HSE06 (partly with r²SCAN force constants) + T-matrix and Boltzmann transport gives a substitutional Co impurity at the Zn site (Co(Zn)) in GaInO4Zn (R3m) (ordered model, neutral, 3 unpaired electrons, 1e20 defects/cm³, averaged over directions) (remark: the same calculation in r2SCAN missed its lab check; leaves out scattering by the defect's spin or reorientation; the real, disordered material conducts heat much less well) a κL (300 K, defect mass perturbation only) of 24.6 W/mK and a LTC at 300 K with the defect modelled solely by changes in interatomic force constants of 24.5 W/mK.
r²SCAN + T-matrix and Boltzmann transport gives a substitutional Gd impurity at the Ga site (Gd(Ga)) in monoclinic Ga2O3 (octahedral Ga site, neutral, averaged over directions) (remark: this method missed its lab check) a lattice thermal conductivity κL (300 K, 1e17 defects/cm³) of 18.7 W/mK, a kL (300 K, defect conc. 1e18 cm⁻³) of 18.6 W/mK, a lattice thermal conductivity at 300 K for a defect concentration of 1 × 10¹⁹ cm⁻³ of 17.5 W/mK, a κL at 300 K with 1 × 10²⁰ defects/cm³ of 13.4 W/mK and a κ_lat(300 K) at a defect concentration of 1×10²¹ cm⁻³ of 6.92 W/mK.
HSE06 (partly with r²SCAN force constants) + T-matrix and Boltzmann transport gives a substitutional Sr impurity at the Zn site (Sr(Zn)) in B4 OZn (neutral, averaged over directions) (remark: the same calculation in r2SCAN missed its lab check) a lattice thermal conductivity κL (300 K, 1e17 defects/cm³) of 54.1 W/mK, a kL (300 K, defect conc. 1e18 cm⁻³) of 53.4 W/mK, a lattice thermal conductivity at 300 K for a defect concentration of 1 × 10¹⁹ cm⁻³ of 48.4 W/mK, a κL at 300 K with 1 × 10²⁰ defects/cm³ of 33.6 W/mK and a κ_lat(300 K) at a defect concentration of 1×10²¹ cm⁻³ of 15.2 W/mK.
r²SCAN + T-matrix and Boltzmann transport gives a substitutional Li impurity at the C site (Li(C)) in 3C-CSi (charge +1, 2 unpaired electrons, Li relaxed off the site, like an interstitial beside a vacancy, no free-carrier scattering, 1e20 defects/cm³) (remark: this method missed its lab check on dopants that give free carriers; the defect's scattering is probably a little low; leaves out scattering by the defect's spin or reorientation; may not be converged in the phonon mesh; rough, as a distortion around the defect is nearly unstable) a LTC at 300 K with the defect modelled solely by changes in interatomic force constants of 105 W/mK.